metal-insulator-metal stack of amorphous HfO$_{2}$ and amorphous SiO$_{2}$ with TiN(001) electrodes (oxygen excess of 1.7 nm⁻²), Ti atom (bonded to 4 N at 1.98 to 2.11 Å and 1 O at 2.22 Å; 3.4 Å from the defect's centre; in the electrode's outer plane against the amorphous HfO2) at Al on N's site (2.3 Å into the amorphous HfO2 from the electrode's outer plane) in a stack / LAK ΔSCF on r2SCAN geometries (remark: atoms' shifts narrowly missed their lab check; one small model of the interface; includes a wider rearrangement of the stack; atoms move off their sites) / Ti 2p core-level shift (CLS) referenced to the same atom in the defect-free cell: -0.65 eV
TiN(001)/a-HfO$_{2}$/TiN(001) stack with 5.2 extra O atoms per nm², Ti atom (bonded to 5 O at 1.77 to 2.49 Å and 1 N at 2.23 Å; bonded to the added O; 2.0 Å into the amorphous HfO2 from the electrode's outer plane) at interstitial O (1.5 Å into the amorphous HfO2 from the electrode's outer plane) in a stack / PBEsol ΔSCF on r2SCAN geometries (remark: atoms' shifts narrowly missed their lab check; one small model of the interface; the stack has a lower, rebuilt form; includes a wider rearrangement of the stack; atoms move off their sites; a final state screened by an electron from the metal, up to 1 eV under the poorly screened one) / Ti 2p core-level shift (CLS) referenced to the same atom in the defect-free cell: 0.66 eV / contribution of initial-state effects to the titanium 2p XPS shift compared with the same atom without the defect: 0.36 eV / core-hole screening contribution to the Ti 2p shift with respect to the same atom in the absence of the defect: 0.30 eV
TiN(001)/m-ZrO$_{2}$(010)/TiN(001) (+5.5 O/nm²), Ti atom (bonded to 3 O at 1.78 to 2.32 Å and 2 N at 1.94 to 2.05 Å; 1.7 Å from the defect's centre; 0.8 Å outside the electrode's outer plane) at a Ti vacancy (in the electrode's outer plane) in a stack / r2SCAN ΔSCF (remark: atoms' shifts narrowly missed their lab check; one small model of the interface; includes a wider rearrangement of the stack; atoms move off their sites) / Ti 2p core-level shift (CLS) referenced to the same atom in the defect-free cell: 0.50 eV
monoclinic hafnium oxide, Ti$_{\mathrm{Hf}}$–H$_{\mathrm{i}}$ complex, charge +1, atom: Ti with 7 O at 1.86 to 2.33 Å and 1 H at 2.30 Å, part of the defect / PBEsol ΔSCF on r2SCAN geometries (remark: such values missed their lab check, which had only other elements) / Ti 2p core-level binding energy shift relative to substitutional Ti on the Hf site in charge state 0: 0.23 eV
anatase titanium dioxide, V$_{\mathrm{Ti}}$–H$_{\mathrm{i}}$ complex, charge -3, atom: Ti with 6 O at 1.81 to 2.17 Å, 2.9 Å from the defect / r2SCAN ΔSCF (remark: such values missed their lab check, which had only other elements) / Ti 2p XPS chemical shift relative to the defect-free host: -0.68 eV / Ti 2p initial-state CLS vs. defect-free bulk: -0.81 eV / screening contribution to the Ti 2p binding-energy shift with respect to the pristine crystal: 0.13 eV